DFT results

Q: What does PBE give for rhombohedral MgY4ScRh2 (space group R-3m)?
A: The energy of formation is -0.30 eV/atom.

Q: What does LDA give for trigonal Bi6TeSe5 (space group P3m1) (remark: doubtful: it includes the strain energy of another functional's geometry)?
A: The energy of formation is -0.26 eV/atom.

Task: estimate the PBE result for AgRu3Si2 (space group P6/mmm) (remark: doubtful: it includes the strain energy of another functional's geometry).
Answer: energy of formation 0.13 eV/atom

Q: What does r2SCAN give for monoclinic Co3Ni2Si10 (space group C2/m)?
A: The energy of formation is -0.43 eV/atom.

Task: estimate the PBE+U result for orthorhombic NiGaF5 (space group Cmcm).
Answer: energy of formation -2.61 eV/atom

Q: What does PET-OMat-S (machine-learned potential) give for PdCuP (space group P-62m)?
A: The energy of formation is -0.18 eV/atom.

Task: estimate the MACE-MPA-0 (machine-learned potential) result for orthorhombic ordered Mg0.25Hg0.5Zn0.25Te (space group Pmm2).
Answer: energy of formation -0.43 eV/atom

Task: estimate the PBEsol result for half-Heusler ThNiSn.
Answer: energy of formation -0.70 eV/atom

Task: estimate the SevenNet-0 (machine-learned potential) result for trigonal TiWS3Se (space group P3m1) (remark: doubtful: it includes the strain energy of another functional's geometry).
Answer: energy of formation -0.96 eV/atom

Task: estimate the r2SCAN result for cubic perovskite cesium calcium fluoride (space group Pm-3m).
Answer: energy of formation -3.74 eV/atom

Q: What does PBE give for Lu3Si2F (space group P-4m2) (remark: doubtful: it includes the strain energy of another functional's geometry)?
A: The energy of formation is -0.98 eV/atom.

Q: What does PBE give for orthorhombic Sn3Ge2Pb (space group Imm2) (remark: doubtful: it includes the strain energy of another functional's geometry)?
A: The energy of formation is 0.12 eV/atom.

Task: estimate the WC result for YInO3 (space group R32) (remark: doubtful: it includes the strain energy of another functional's geometry).
Answer: energy of formation -2.60 eV/atom

Task: estimate the PBE result for trigonal ordered In0.25Ga0.25Sc0.5N (space group P3m1).
Answer: energy of formation -0.85 eV/atom

Task: estimate the PBE result for monoclinic bismuth diselenide (space group C2/m) (remark: doubtful: it includes the strain energy of another functional's geometry).
Answer: energy of formation -0.31 eV/atom

Q: What does PBE give for orthorhombic BaPbSn2O6 (space group Amm2)?
A: The energy of formation is -1.77 eV/atom.

Task: estimate the MACE-MPA-0 (machine-learned potential) result for monoclinic Fe3CoPt3Ni (space group P2/m).
Answer: energy of formation -0.15 eV/atom

Task: estimate the WC result for In4Ga3As7 (space group R3m) (R3m order with 14% unlike pairs) (remark: doubtful: it includes the strain energy of another functional's geometry).
Answer: energy of formation -0.23 eV/atom

Task: estimate the PET-MAD-S 1.6 (machine-learned potential) result for orthorhombic ordered LiBaP0.5As0.5 (space group Pmm2).
Answer: energy of formation -1.11 eV/atom

Q: What does PBE give for monoclinic ordered YTa0.5Nb0.5O4 (space group C2)?
A: The energy of formation is -3.25 eV/atom.

Q: What does MACE-MPA-0 (machine-learned potential) give for hexagonal nickel monosilicide (space group P63/mmc)?
A: The energy of formation is -0.40 eV/atom.
Experimentally, NiSi (Pnma) has a formation enthalpy of -20.6 kcal/mol (298 K).

Task: estimate the PET-OMat-S (machine-learned potential) result for Al4As3Sb (space group Amm2).
Answer: energy of formation -0.37 eV/atom

Q: What does SevenNet-0 (machine-learned potential) give for orthorhombic Hg2BeSTe2 (space group Imm2) (remark: doubtful: it relaxed to a cell whose proportions differ from the given one's by over 8%)?
A: The energy of formation is -0.24 eV/atom.

Task: estimate the PBEsol result for In2AlGaSb4 (space group P3m1).
Answer: energy of formation -0.06 eV/atom